Calculated properties

Ba₂LuBO₂N₂ (P4/mmm, #123) / r2SCAN meta-GGA / volume 17.3 Å³/atom